low-cristobalite SiO2(101) (single-silanol coverage: 4.9 nm⁻²), gain peak (mostly the O-H stretch of OH bonded to Hf and Si) in the infrared difference spectrum (after less before, reacting groups only, field normal to the surface, 20 cm-1 line width) of the step Hf-O-H* + ZnEt2 → Hf-O-ZnEt* + C2H6 (earlier: HfCl4 binds at O-H and loses Cl as HCl, then H2O replaces the grafted group's Cl with OH, releasing HCl (three times)), cell area 1.6 nm²; r2SCAN+rVV10 (remark: not checked against measurements; the product may have lower forms); infrared intensity gained (per cell, as that of one line of the same height) 12 km/mol
Ge(100)-(2×1):H with one H bonded to each Ge of every dimer, gain peak (mostly the N-C stretch of CH3 bonded to N) in the infrared difference spectrum (after less before, reacting groups only, field normal to the surface, 20 cm-1 line width) of the step Ge-H* + Hf(NEtMe)4 → Ge-NEtMe* + HfH(NEtMe)3, cell area 1.3 nm²; r2SCAN+rVV10 (remark: not checked against measurements; the product may have lower forms); infrared intensity gained (per cell, as that of one line of the same height) 10 km/mol
clean Mo(110), gain peak (mostly the wag of CH2 bonded to C and S) in the infrared difference spectrum (after less before, reacting groups only, field normal to the surface, 20 cm-1 line width) of the step EtSH → SEt* + H* (EtSH dissociates at a bond to H), cell area 1.1 nm²; r2SCAN+rVV10 (remark: not checked against measurements; the product may have lower forms); infrared intensity gained (per cell, as that of one line of the same height) 9.1 km/mol
uncovered GaAs(110), gain peak (mostly the rock of CH3 bonded to N; the higher in wavenumber of 2 such) in the infrared difference spectrum (after less before, reacting groups only, field normal to the surface, 20 cm-1 line width) of the step SiMe3(NMe2) → SiMe3* + NMe2*, cell area 1.4 nm²; r2SCAN+rVV10 (remark: not checked against measurements; the product may have lower forms); infrared intensity gained (per cell, as that of one line of the same height) 7.9 km/mol